Computed values

With r2SCAN, we obtain for a Zn atom (bonded to 4 O; 3.64 Å from the defect) at an O vacancy (charge +2; the missing O was bonded to 1 Ga and 3 Zn; nearest metals Zn at 1.7 Å, Ga at 2.3 Å, Ga at 2.6 Å, Zn at 2.8 Å and Zn at 2.8 Å) in amorphous 1:3:6 indium-gallium-zinc oxide (remark: not checked against measurements; a learned potential made the glass; includes a lasting rearrangement of the glass; without the cell's charged background, about 0.2 eV higher per unit of positive charge; with the core hole its sign may differ) an initial-state contribution to the Zn 1s binding energy shift from the average over Zn atoms in the defect-free film of 0.21 eV and an initial-state Zn 1s core-level binding energy shift relative to the same atom in the defect-free structure of -0.22 eV.

Calculations on a Zn atom (bonded to 4 O; 3.98 Å from the defect) (the lower in shift of 2 such) at an O vacancy holding one H (charge -1; as H on metal; the missing O was bonded to 1 Ga and 2 Zn; nearest metals Zn at 1.2 Å, Zn at 1.8 Å, Ga at 1.9 Å, Zn at 3.3 Å and Ga at 3.8 Å) in InGaZnO4 (amorphous, low density, 5.53 g/cm³) with r2SCAN (remark: not checked against measurements; a learned potential made the glass; it may ionize in a larger cell; metals trap two of the electrons, and in HSE06 such forms are almost never as stable as charge +1; without the cell's charged background, about 0.2 eV higher per unit of positive charge; with the core hole its sign may differ) yield an initial-state contribution to the Zn 1s binding energy shift from the average over Zn atoms in the defect-free film of -0.25 eV and an initial-state Zn 1s core-level binding energy shift relative to the same atom in the defect-free structure of -0.24 eV.

Calculations on a Zn atom (neighbours O at 1.93, 1.98, 2.00 and 2.06 Å; nearest metal Zn at 2.76 Å) in amorphous In-Zn oxide (In:Zn = 1:5) (defect-free, quenched sample 5) with r2SCAN (remark: not checked against measurements; a learned potential made the glass) yield an initial-state contribution to the Zn 1s binding energy shift from the average over Zn atoms in the defect-free film of -0.13 eV.

With r2SCAN, we obtain for a Zn atom (bonded to 4 O; 2.34 Å from the defect) at interstitial H (charge +1; as a hydroxyl; nearest metals Zn at 2.3 Å, Zn at 2.4 Å, Ga at 2.6 Å, Zn at 2.7 Å and Zn at 3.1 Å) in amorphous Ga-Zn oxide (Ga:Zn = 1:2) (remark: not checked against measurements; a learned potential made the glass; includes a lasting rearrangement of the glass; without the cell's charged background, about 0.2 eV higher per unit of positive charge; with the core hole its sign may differ) an initial-state contribution to the Zn 1s binding energy shift from the average over Zn atoms in the defect-free film of -0.36 eV and an initial-state Zn 1s core-level binding energy shift relative to the same atom in the defect-free structure of -0.17 eV.

With r2SCAN, we obtain for a Zn atom (bonded to 4 O; 3.21 Å from the defect) at interstitial H (charge -1; as a hydroxyl; nearest metals Zn at 2.5 Å, In at 2.8 Å, Zn at 2.9 Å, Zn at 3.1 Å and In at 3.1 Å) in amorphous In-Zn-O with In:Zn = 1:2 (remark: not checked against measurements; a learned potential made the glass; it may ionize in a larger cell; metals trap two of the electrons, and in HSE06 such forms are almost never as stable as charge +1; without the cell's charged background, about 0.2 eV higher per unit of positive charge; with the core hole its sign may differ) an initial-state contribution to the Zn 1s binding energy shift from the average over Zn atoms in the defect-free film of 0.09 eV and an initial-state Zn 1s core-level binding energy shift relative to the same atom in the defect-free structure of -0.04 eV.

With r2SCAN, we obtain for a Zn atom (bonded to 4 O; to 5 O without the defect; 3.91 Å from the defect) at an O vacancy holding two H (charge 0; as two H on metals; the missing O was bonded to 1 Ga and 3 Zn; nearest metals Zn at 1.9 Å, Zn at 2.0 Å, Zn at 2.5 Å, Ga at 3.2 Å and Zn at 3.3 Å) in amorphous In-Ga-Zn oxide (In:Ga:Zn = 2:1:3) (remark: not checked against measurements; a learned potential made the glass; with the core hole its sign may differ) an initial-state contribution to the Zn 1s binding energy shift from the average over Zn atoms in the defect-free film of -0.01 eV and an initial-state Zn 1s core-level binding energy shift relative to the same atom in the defect-free structure of 0.27 eV.

Calculations on a Zn atom (bonded to 4 O; 3.22 Å from the defect) at an O vacancy (charge 0; the missing O was bonded to 3 Ga; nearest metals Ga at 1.5 Å, Ga at 1.9 Å, Ga at 2.1 Å, Zn at 3.2 Å and Zn at 3.6 Å) in amorphous Ga-Zn-O with Ga:Zn = 1:1 with r2SCAN (remark: not checked against measurements; a learned potential made the glass; includes a lasting rearrangement of the glass; with the core hole its sign may differ) yield an initial-state contribution to the Zn 1s binding energy shift from the average over Zn atoms in the defect-free film of -0.06 eV and an initial-state Zn 1s core-level binding energy shift relative to the same atom in the defect-free structure of -0.07 eV.

With r2SCAN, we obtain for a Zn atom (bonded to 5 O; 3.93 Å from the defect) at interstitial H (charge -1; as a hydroxyl; nearest metals Zn at 2.6 Å, In at 2.7 Å, Ga at 2.8 Å, Zn at 2.8 Å and In at 2.8 Å) in amorphous 5:1:6 indium-gallium-zinc oxide (remark: not checked against measurements; a learned potential made the glass; it may ionize in a larger cell; metals trap two of the electrons, and in HSE06 such forms are almost never as stable as charge +1; without the cell's charged background, about 0.2 eV higher per unit of positive charge; with the core hole its sign may differ) an initial-state contribution to the Zn 1s binding energy shift from the average over Zn atoms in the defect-free film of -0.62 eV and an initial-state Zn 1s core-level binding energy shift relative to the same atom in the defect-free structure of 0.06 eV.

With r2SCAN, we obtain for a Zn atom (bonded to 5 O; 3.56 Å from the defect) at interstitial H (charge -1; as H on metal; nearest metals Zn at 1.7 Å, Zn at 1.7 Å, Zn at 2.2 Å, Zn at 2.8 Å and Zn at 3.4 Å) in amorphous Ga-Zn oxide (Ga:Zn = 1:5) (remark: not checked against measurements; a learned potential made the glass; usually not the lowest form at this charge; without the cell's charged background, about 0.2 eV higher per unit of positive charge; with the core hole its sign may differ) an initial-state contribution to the Zn 1s binding energy shift from the average over Zn atoms in the defect-free film of -0.23 eV and an initial-state Zn 1s core-level binding energy shift relative to the same atom in the defect-free structure of 0.16 eV.

With r2SCAN, we obtain for a Zn atom (bonded to 4 O; 2.38 Å from the defect) at interstitial H (charge +1; as a hydroxyl; nearest metals Zn at 2.4 Å, Zn at 2.5 Å, Zn at 2.7 Å, In at 2.8 Å and Zn at 3.0 Å) in amorphous In-Zn-O with In:Zn = 1:3 (remark: not checked against measurements; a learned potential made the glass; without the cell's charged background, about 0.2 eV higher per unit of positive charge; with the core hole its sign may differ) an initial-state contribution to the Zn 1s binding energy shift from the average over Zn atoms in the defect-free film of -0.02 eV and an initial-state Zn 1s core-level binding energy shift relative to the same atom in the defect-free structure of 0.30 eV.

Calculations on a Zn atom (bonded to 3 O; to 4 O without the defect; 2.40 Å from the defect) at an O vacancy holding one H (charge +1; as H on metal; the missing O was bonded to 1 In and 2 Zn; nearest metals Zn at 1.8 Å, In at 2.1 Å, Zn at 2.4 Å, Zn at 3.4 Å and Zn at 3.5 Å) in amorphous In-Zn oxide (In:Zn = 1:1) with r2SCAN (remark: not checked against measurements; a learned potential made the glass; the structure isn't a minimum in HSE06; without the cell's charged background, about 0.2 eV higher per unit of positive charge; with the core hole its sign may differ) yield an initial-state contribution to the Zn 1s binding energy shift from the average over Zn atoms in the defect-free film of 1.05 eV and an initial-state Zn 1s core-level binding energy shift relative to the same atom in the defect-free structure of 1.00 eV.

Calculations on a Zn atom (neighbours O at 1.95, 1.96, 2.01 and 2.06 Å; nearest metal Zn at 3.00 Å) in amorphous 1:2:1 indium-gallium-zinc oxide (defect-free, quenched sample 8) with r2SCAN (remark: not checked against measurements; a learned potential made the glass) yield an initial-state contribution to the Zn 1s binding energy shift from the average over Zn atoms in the defect-free film of 0.11 eV.